compound; space group; case; functional; result
CoGa2Al; Cmcm; (110) surface, ending in Al over Co; DFT (r2SCAN); out-of-plane displacement of outer aluminum atoms (positive away from the slab centre) -0.39 Å
Fe6Ga6Hf; Immm; (011) slab, terminated by half a layer of Fe, with 2 Ga beneath; DFT (r2SCAN); out-of-plane displacement of outer iron atoms (positive away from the slab centre) -0.17 Å